Calculated properties

Fe2RhAu in I4/mmm, #139 by PBEsol+SOC -> magnetic moment 1.62 μB per atom
(100) YCoSb2 surface in P4/nmm, #129, 8.5 Å thick layer by r²SCAN -> magnetic moment 0.28 μB per atom
(110) SrLaCoH6 surface in F-43m, #216, 10.3 Å thick layer by DFT-LDA -> magnetic moment 0.05 μB per atom
Cs2IrClBr5 in I4mm, (100) surface, 11.0 Å film by GGA-PBEsol -> magnetic moment 0.11 μB per atom
Sc2CuS2Te2O14 in P-1, #2 by optPBE-vdW -> magnetic moment 0.05 μB per atom
(110) Ta3Mo2Fe surface in P4/mmm, #123, 8.9 Å thick layer by r²SCAN -> magnetic moment 0.22 μB per atom
(100) NaNiO2 surface in Pmmn, #59, 8.4 Å thick layer by r2SCAN+rVV10 -> magnetic moment 0.40 μB per atom
MnCoSn4, (100) film, about 10 Å thick, with Pb for the outermost Sn by r²SCAN -> magnetic moment 0.75 μB per atom
MnPdTe2 in R3m, #160, two-dimensional crystal, 2-layer by DFT-LDA -> magnetic moment 0.89 μB per atom
MnTe2S6 in C2/m, #12, two-dimensional crystal, 2-layer by DFT-LDA -> magnetic moment 0.33 μB per atom
PrCu9Cd2 in P4/mbm, (100) surface, 4.2 Å film by GGA-PBEsol -> magnetic moment 0.19 μB per atom
Sr2CuCrO3S in P4/nmm, #129 by r²SCAN -> magnetic moment 0.38 μB per atom
TiV2Ag4 in I4mm, #107 by GGA-PBEsol -> magnetic moment 0.36 μB per atom
(10-10) MnIr3Al2 surface in P-3m1, #164, 11.0 Å thick layer by GGA-PBEsol -> magnetic moment 0.62 μB per atom
K2MnCl4Br2 in I4/mmm, #139 by vdW-DF2 -> magnetic moment 0.33 μB per atom
(11-20) Co3NiCu2 surface in P-6m2, #187, 4.9 Å thick layer by GGA-PBEsol -> magnetic moment 0.95 μB per atom